DFT results

DD-PBE0 on HSE06 geometries run on monoclinic HfO₂, Al-on-Hf substitution (Al_{Hf}), charge +1, spin 1, about C1 symmetry, nucleus: Al with 6 O at 1.84 to 2.10 Å, part of the defect, 2.1 Å from the atom with the most spin (remark: a lower, rearranged state exists) finished: ²⁷Al quadrupolar coupling constant = 6.29 MHz, site spin magnetisation (Voronoi-cell integration) = -0.010 electrons
r²SCAN+rVV10 run on anatase cell of 8 TiO₂ units with beryllium replacing 1 of the titanium atoms and 2 H in the interstices, most stable configuration found, fully relaxed cell (remark: this method missed its lab check; the rutile cell is partly reconstructed; these methods wrongly put other TiO2 phases below rutile) finished: total energy referenced to the rutile polymorph = 64.4 meV per formula unit
LAK on r²SCAN geometries run on amorphous InGaZnO4 (cooled at 3 K/ps), Ga atom (bonded to 4 O; 3.28 Å from the defect) at interstitial H (charge +1; as a hydroxyl; nearest metals Zn at 2.3 Å, Ga at 2.4 Å, In at 2.5 Å, In at 2.8 Å and Zn at 3.0 Å) (remark: such values missed their lab check; a learned potential made the glass; includes a lasting rearrangement of the glass) finished: quadrupole interaction constant C_Q of the ⁷¹Ga nucleus = -13.9 MHz
optB88-vdW//PBE0-D3(BJ) run on the gas-phase reaction AlCpCl2 → AlCl2 + Cp (remark: not checked against measurements) finished: molar reaction enthalpy at 298 K = 300.4 kJ mol⁻¹
HSE06-D3//r²SCAN+rVV10 run on adsorbed NH on a fluorinated α-Al₂O₃ (0001) surface carrying 15.3 bridging F atoms per nm², adsorbed without dissociation, 0.73/nm² (remark: not checked against measurements; at best metastable, as a reacted form is lower in r2SCAN+rVV10) finished: adsorption energy (negative if bound) = -0.11 eV
HSE06 on r²SCAN+rVV10 geometries run on ZrO₂ + 6.25 at.% Sc (cation basis), orthorhombic Pbca, antipolar, with 1.56% of O sites empty to balance the dopant charge, epitaxially strained to the (111) plane of the polar phase at +1% biaxial strain, in its own lowest-energy orientation, single Zr₃₀Sc₂O₆₃ SQS (remark: not checked against measurements) finished: relative energy (polar Pca2_1 film = 0) = 0.0 meV per formula unit
ωB97M-V without VV10//ωB97X-D3(BJ) run on gaseous SO3, name: sulfur trioxide finished: magnitude of the dipole moment = 0.00 D
one-shot HSE06 on r²SCAN+rVV10 orbitals and geometries run on bulk non-polar orthorhombic (Pbcn) ZrO2 (remark: not checked against measurements; the Pbcn crystal isn't quite a minimum) finished: relative energy ΔE referenced to monoclinic P21/c bulk = 108.6 meV per cation